First-principles data

v2-sregTM predicts that the (10-11) surface of Mo2Al (space group P-3m1) (8.8 Å film) has a work function of 4.0 eV.
HSE12s gives the (11-20) surface of palladium nickel indium antimonide PdNi2InSb (space group P3m1) (8.4 Å thick film) a work function of 4.7 eV.
DFT (LDA) gives intermetallic V5Ir(010) surface (space group Cmmm) (18.7 Å thick film) a work function of 4.4 eV.
DFT-HSE06 gives a (110)-oriented slab of intermetallic La8PtAu2 (thickness: approx. 10 Å, indexing: ordered cell) a work function of 2.8 eV.
DFT-HSE06 gives intermetallic SrMg2PtIn(100) surface (space group I4mm) (13.1 Å thick film) a work function of 3.2 eV.
DFT-r2SCAN predicts that the (001) surface of silver gold telluride AgAuTe (space group C2/m) (16.7 Å thick film) has a work function of 5.0 eV.
HSE06+D3(BJ) gives a two-dimensional crystal of TaSeTe (space group P3m1) (4 ML) (remark: doubtful) a work function of 4.8 eV.
r2SCAN+D3(BJ)-ATM predicts that intermetallic Ti3Mo5(010) surface (space group C2/m) (9.0 Å thick film) has a work function of 4.6 eV.